aqueous reaction with reactants CH3C(O)OOH and SiH2(OH)(SiH2F) and products CH3COOH and SiH2(OH)(OSiH2F), solutes in molecular (undissociated) form, 1 M in pure water, implicit solvation only by PBE0-D3(BJ)/SMD//B3LYP-D4 (remark: checked against only a few measurements) → Gibbs energy of reaction at 25 °C -545.5 kJ/mol
low quartz (silicon(IV) oxide), zirconium incorporated on the silicon sublattice, charge state -1, total spin 1/2, approximate point group C2 by PBEsol on HSE06 geometries (remark: a lower, rearranged state exists) → net spin on all the O atoms 0.42 electrons, net spin on all the Si atoms 0.06 electrons, net spin on all the Zr atoms 0.52 electrons
gas-phase ion-pair dissociation e⁻ + CuClBr → CuCl⁺ + Br⁻ + e⁻ by B2GP-PLYP-D3(BJ)//ωB97X-D3(BJ) (remark: not checked against measurements) → thermochemical threshold energy at 0 K 8.24 eV
the reaction cyclo[CH(SiH2)CHCHCHCH]* → (Cp)* + SiH2* on Ni/Si-terminated NiSi(010) (axes b < a < c) by harmonic transition-state theory on optB88-vdW//rev-vdW-DF2 (remark: the same calculation in rev-vdW-DF2 missed its lab check on barriers) → log10 of the forward rate constant in s⁻¹ (200 °C) 6.0, log10 of the forward rate constant in s⁻¹ (300 °C) 7.3, log10 of the forward rate constant in s⁻¹ (400 °C) 8.2, log10 of the backward rate constant in s⁻¹ (300 °C, per site at unit coverages) 4.7
pristine Ru(0001), methoxo(methyl)bis(methylcyclopentadienyl)hafnium adsorbed on a full inhibitor layer of bis(dimethylamino)dimethylsilane (bound by SiMe2(NMe2)2 → SiC6H17N2* + ½ H2; 1.9 per nm²), less one molecule per cell,, 1.57 nm² of surface per supercell by optB88-vdW//r²SCAN+rVV10 (remark: not checked against measurements) → molecular adsorption energy (negative if bound) -1.31 eV
gas-phase ion-pair formation e⁻ + SbH2(NMe2) → SbH2⁻ + NMe2⁺ + e⁻ by PBE0-D3(BJ)//ωB97X-D3(BJ) (remark: not checked against measurements; a ground state's spin is unsure; the ion is taken intact, though it has a lower isomer) → thermochemical threshold energy at 0 K 9.32 eV
fcc Cu Σ5 (310)[001] symmetric tilt grain boundary with Ag segregant, solute in place of Cu, solute density per area 1.24 nm⁻² by r²SCAN + Landauer transport (remark: this method missed its lab check on pure metals' clean boundaries) → specific resistance added to the clean boundary's 0.005 fΩ m², specific resistance 0.159 fΩ m², mean electron reflection probability 15.4 %, Landauer conductance per area 0.9686 ×10¹⁵ S/m²
Ta (Im-3m), La on Ta's site by RPBE + defect scattering theory → residual resistivity in the dilute limit 4.07 μΩ cm per at.%
vapor-phase conversion of TiF4 and SiH2Cl2 into TiHF3 and SiHCl2F by exchange of ligands by transition-state theory with Eckart tunneling on PBE0-D3(BJ)//ωB97X-D3(BJ) (remark: not checked against measurements) → log10 of the rate constant in cm³ molecule⁻¹ s⁻¹ (100 °C, high-pressure limit) -27.6, log10 of the rate constant in cm³ molecule⁻¹ s⁻¹ (200 °C, high-pressure limit) -24.9, log10 of the rate constant in cm³ molecule⁻¹ s⁻¹ (300 °C, high-pressure limit) -23.0, log10 of the rate constant in cm³ molecule⁻¹ s⁻¹ (400 °C, high-pressure limit) -21.7
the reaction AlH(CH3)Cl* → AlH(CH3)* + Cl* on Al/Rh-terminated RhAl(110) by rev-vdW-DF2 → Al-Cl distance in the transition state (breaking bond) 2.83 Å, magnitude of the transition state's imaginary frequency (rigid slab) 69 cm-1, net Bader charge on the adsorbate in the transition state 0.23 e, zero-point correction to the forward barrier -0.02 eV
gas-phase ion-pair dissociation e⁻ + AuBr2 → AuBr⁺ + Br⁻ + e⁻ by ωB97M-V//ωB97X-D3(BJ) (remark: not checked against measurements) → thermochemical threshold energy at 0 K 8.37 eV
hydroxylated monoclinic HfO2(-111) with 2.3 terminal and 2.3 bridging OH/nm², reaction OH* + MeSO3H → O3SMe* + H2O (surface group's replacement), slab model with a 1.31 nm² lateral cell by r²SCAN+rVV10 (remark: not checked against measurements) → reaction energy (from the separated reactants to the separated products) -1.29 eV, reaction energy (from the separated reactants to the separated products, at the best site found) -1.72 eV, reaction energy (from the separated reactants to the adsorbed products, before desorption) -2.62 eV, desorption energy of the gaseous product 1.33 eV
β-ZrF4(100), reaction Zr(C2H5)2* + 2 F* → Zr vacancy + ZrF2(C2H5)2(g) at a top Zr atom (originally bonded to 6 F), 1.54 nm² cell by r²SCAN+rVV10 (remark: not checked against measurements) → desorption energy of the etch product 3.53 eV
the gas-phase reaction SeH(OH) → SeH + OH by ωB97M(2)//PBE0-D3(BJ) (remark: not checked against measurements) → bond dissociation enthalpy at 298 K 261.6 kJ/mol
a free-standing (100) film of 6 cation layers cut from monoclinic (P21/c) Hf0.5Zr0.5O2, Hf and Zr in alternate planes, with 2 NH3 taken up on each face per 27 Å² cell by HSE06 on r²SCAN+rVV10 geometries (remark: not checked against measurements; sensitive to the arrangement of H; the k-mesh can miss a band edge) → ionisation energy (mean of both faces) 5.17 eV
*CHCHC → *CCHC + *H on Rh(111) predosed with nitrogen to 4.0 atoms nm⁻², slab area 1.01 × 10⁻¹⁴ cm² per cell by harmonic transition-state theory on r²SCAN+rVV10//rev-vdW-DF2 (remark: the same calculation in rev-vdW-DF2 missed its lab check on clean surfaces' barriers; the layer rearranges into a higher form than its reference, and a lower one may exist; the slab's lower magnetic state isn't used) → log10 of the forward rate constant in s⁻¹ (200 °C) 4.6, log10 of the forward rate constant in s⁻¹ (300 °C) 6.1, log10 of the forward rate constant in s⁻¹ (400 °C) 7.2, log10 of the backward rate constant in s⁻¹ (300 °C, per site at unit coverages) 9.8
SiO2 on Si(110), Si atom (bonded to 3 Si at 2.36 to 2.49 Å; 2.1 Å from the defect's centre; 7.0 Å into the Si from the interface) at a Si vacancy (charge 0; 6.7 Å into the Si from the interface) in a stack by PBEsol ΔSCF on HSE06 geometries (remark: atoms' shifts narrowly missed their lab check; one small model of the interface; the frozen core made Si's shifts 12% too large in test molecules) → core-level Si 2p binding-energy shift (relative to the mean line inside the Si without the defect) 0.01 eV, initial-state part of the Si 2p shift (relative to the mean line inside the Si without the defect) 0.43 eV, final-state (screening) part of the Si 2p shift (relative to the mean line inside the Si without the defect) -0.42 eV
zinc-blende carborundum, iodine incorporated on the carbon sublattice, 1E20 defects/cc, defect charge +3, free-carrier scattering off by HSE06 (partly with r²SCAN force constants) + T-matrix and Boltzmann transport (remark: the same calculation in r2SCAN missed its lab check on dopants that give free carriers; the defect's scattering is probably a little low; may not be converged in the phonon mesh; from a small supercell, whose images affect the defect strongly) → lattice thermal conductivity at 200 K 217 W/(m K), lattice thermal conductivity at 400 K 145 W/(m K), lattice thermal conductivity at 600 K 110 W/(m K)
interstitially incorporated Ni in amorphous Ni60Nb40, geometry-optimized from the largest cavities, site average by RPBE on r²SCAN geometries (remark: the same calculation in r2SCAN missed its lab check; a learned potential made the glass; other atoms move most in some hops; single hops understate the barrier to diffusion) → barrier of the easiest single hop 1.23 eV
the reaction cyclo[CH(SiH2)CHCHCHCH]* → (Cp)* + SiH2* on Sc/Si-terminated ScSi(010) (axes c < a < b) by r²SCAN+rVV10//rev-vdW-DF2 (remark: the same calculation in rev-vdW-DF2 missed its lab check; the program warned about an electronic state) → activation barrier from the adsorbed reactant 0.33 eV
amorphous In-Ga mixed oxide with a molar In-to-Ga ratio of 1:5, Ga atom (bonded to 4 O; 3.85 Å from the defect) at an O vacancy holding one H (charge +1; as H on metal; the missing O was bonded to 3 Ga; nearest metals Ga at 1.8 Å, Ga at 1.8 Å, Ga at 2.2 Å, Ga at 3.5 Å and Ga at 3.9 Å) by HSE06 on r²SCAN geometries (remark: such values missed their lab check; a learned potential made the glass) → quadrupole coupling C_Q of ⁷¹Ga -10.8 MHz
polar orthorhombic (Pca21) HfO2 with Ga on 12.5% of the cation sites and Nb on 12.5% of the cation sites, stress-free, one quasi-random Hf24Ga4Nb4O64 cell, single domain, axis 1 the long one and 3 along the polarization as counted from fluorite by LDA (remark: not checked against measurements) → elastic constant C44 78 GPa, elastic constant C55 76 GPa, elastic constant C66 114 GPa
(Zn, Si)-codoped w-AlN with Zn on 8.33% and Si on 8.33% of cation sites, (0001) monodomain film, in-plane biaxial strain +2%, a single quasi-random Al40Zn4Si4N48 configuration by LDA (remark: the same calculation in r2SCAN+rVV10 missed its lab check) → piezoelectric constant d33,f of a clamped film (along its normal) 6.36 pm/V
gaseous GaMe(OH)⁻, singlet, anion of: hydroxo(methyl)gallium by ωB97X-D3(BJ) → Ga-C distance 2.077 Å, Ga-O distance 1.913 Å, C-Ga-O angle 95 degrees
the gas-phase dissociation SO⁻ → S + O⁻ by ωB97M-V//ωB97X-D3(BJ) (remark: not checked against measurements) → dissociation energy at 0 K 5.06 eV
amorphous In-Ga-Zn oxide (In:Ga:Zn = 1:3:2), random atom, defect-free by r²SCAN ΔSCF (remark: not checked against measurements; a learned potential made the glass) → core-level Ga 2p binding-energy shift (relative to its element's mean in the defect-free film, mean over 12 sites) -0.01 eV, core-level Ga 2p binding-energy shift (relative to its element's mean in the defect-free film, lowest of 12 sites) -0.54 eV, core-level Ga 2p binding-energy shift (relative to its element's mean in the defect-free film, highest of 12 sites) 0.33 eV, scatter (1σ) of the core-level Ga 2p binding-energy shift (over 12 sites) 0.22 eV, core-level In 3d binding-energy shift (relative to its element's mean in the defect-free film, mean over 12 sites) -0.18 eV, core-level In 3d binding-energy shift (relative to its element's mean in the defect-free film, lowest of 12 sites) -0.51 eV
a shorted capacitor of wurtzite AlN (0001) between Pt(111) electrodes, 16 cation planes thick, fcc Pt strained to fit the film, abrupt single-domain model by TASK on r²SCAN+rVV10 geometries (remark: the same calculation in r2SCAN+rVV10 missed its lab check; an electrode reconstructed; includes any change in the interface's bonding) → change in the electron barrier on polarization switching (pointing away from the electrode minus toward it) -0.01 eV
otherwise H-passivated Si(001)-2×1 surface, reaction Si2H6(g) → SiH3* + SiH3* (dissociative adsorption; SiH3 goes to the P atom and SiH3 to the Si atom) at the two atoms of one dimer (bare Si and bare P), slab model with a 2.36 nm² lateral cell by r²SCAN+rVV10 → length of the new Si-P bond in the product 2.25 Å, length of the new Si-Si bond in the product 2.34 Å
heavily aluminum-doped 4H-SiC (P6_3mc) with 0.781% silicon-site substitution (3.8×10²⁰ cm⁻³), neutral dopant in a periodic supercell, hexagonal site with 4 C neighbors, undoped r2SCAN lattice parameters, 3m site symmetry, without SOC by r²SCAN (remark: not checked against measurements; another form is close in energy, and other methods may prefer it) → number of free holes per dopant 1
gas-phase reaction WO2(OiPr)2 → WO2(OiPr) + OiPr by a collision-limit estimate on ωB97M-V//PBE0-D3(BJ) (remark: not checked against measurements) → log10 of an upper bound on the high-pressure rate constant in s⁻¹ (200 °C) -29.0, log10 of an upper bound on the high-pressure rate constant in s⁻¹ (300 °C) -20.3, log10 of an upper bound on the high-pressure rate constant in s⁻¹ (400 °C) -14.2
bulk MgF2 (P42/mnm), etch reaction MgF2(s) + 2 Hhfac(g) → Mg(hfac)2(g) + 2 HF(g) by rev-vdW-DF2//r²SCAN+rVV10 (remark: only r2SCAN+rVV10 has a lab check's verdict) → overall reaction energy per atom removed 2.18 eV
zinc-blende boron monophosphide, hydrogen incorporated on the phosphorus sublattice by DD-RSH-CAM → transition level above valence band (+1/0) 0.59 eV, transition level below conduction band (+1/0) 1.37 eV, transition level above valence band (0/-1) 1.53 eV, transition level below conduction band (0/-1) 0.42 eV